{"compound": "bilayer with carbon monofluoride on top of Bi2Te2Se", "method": "HSE06 with r2SCAN's spin-orbit shift", "calculated upper sheet's gap [eV]": 4.91}
{"compound": "MoS2 on PbBi2Te4", "method": "HSE06 with r2SCAN's spin-orbit shift", "calculated upper sheet's gap [eV]": 2.07}
{"compound": "bilayer with MoTeSe on top of bismuth telluride", "method": "HSE06 with r2SCAN's spin-orbit shift", "calculated upper sheet's gap [eV]": 1.59}
{"compound": "bilayer with zirconium triselenide on top of Bi2Te2S", "method": "HSE06 with r2SCAN's spin-orbit shift", "calculated upper sheet's gap [eV]": 1.22}
{"compound": "MoSeS on Bi2Te3", "method": "HSE06 with r2SCAN's spin-orbit shift", "calculated upper sheet's gap [eV]": 1.94}
{"compound": "bilayer with yttrium oxybromide on top of Bi2Te2S", "method": "HSE06 with r2SCAN's spin-orbit shift", "calculated upper sheet's gap [eV]": 5.89}
{"compound": "bilayer with calcium iodide on top of Bi2Te2Se", "method": "HSE06 with r2SCAN's spin-orbit shift", "calculated upper sheet's gap [eV]": 4.65}
{"compound": "bilayer with tin monosulfide on top of bismuth telluride", "method": "HSE06 with r2SCAN's spin-orbit shift", "remark": "unreliable, as it has next to no gap", "calculated upper sheet's gap [eV]": 2.13}
{"compound": "bilayer with MoSi2N4 on top of bismuth telluride", "method": "HSE06 with r2SCAN's spin-orbit shift", "calculated upper sheet's gap [eV]": 2.40}
{"compound": "bilayer with MoSi2N4 on top of bismuth tellurobromide", "method": "HSE06 with r2SCAN's spin-orbit shift", "calculated upper sheet's gap [eV]": 2.40}